trigonal Hf3ZrC2Sn2 (P3m1), (11-20) slab, film thickness 8.3 Å
functional: HISS
density of states within about 0.2 eV of the Fermi level: 0.391 states/eV per atom

rhombohedral ScBi2InO6 (R3), Pb substitutional on Bi (site 2 of 2), 1/8 substitution
functional: r2SCAN0
calculated widest gap near the Fermi level: 2.651 eV
calculated gap between filled and empty levels: 2.110 eV
net spin moment of the cell: 1 μB
largest spin moment on one atom: 0.208 μB

rhombohedral Sc2ZrN2 (R-3m), (11-20) slab, film thickness 6.4 Å
functional: PET-OMat-S (machine-learned potential)
surface energy: 1.68 J/m²

beta-CoSO4, neutral S vacancy, 48-atom simulation cell
functional: PBEsol
remark: not the ground state
net spin moment of the cell: 24 μB
largest spin moment on one atom: 2.624 μB